mBJ gives BaSr2Ti3O9 (space group P-3m1, trigonal) (+1.6% biaxial strain parallel to (0001)) a hole conductivity effective mass (directional harmonic mean) of 1.469 m_e.

EAM (force field) predicts that TaW7 (space group Cmmm, orthorhombic) has a lowest optical phonon frequency at Γ (imaginary shown as negative) of 118.8 cm-1.